Calculated properties

Formula, System, Functional, Remark, Transition-state energy (relative to the separated reactants) [eV], Activation barrier (from the adsorbed state) [eV], Reaction energy (from the separated reactants to the adsorbed products) [eV], Reaction energy (from the separated reactants to the separated products) [eV]
amorphous SiO2 with 4.1×10¹⁴ OH/cm², "reaction [C6H5N]H* + MoO2Cl2 → [C6H5N]MoO2Cl* + HCl at a full inhibitor layer of aniline (bound by aniline + OH* → C6H6N* + H2O; 3.4 per nm²), 1.45 nm² supercell", ωB97M-V//r²SCAN+rVV10, not checked against measurements; one patch of a glass that a learned potential made; the slab has a lower form, 1.10, 1.72, 0.63, 0.51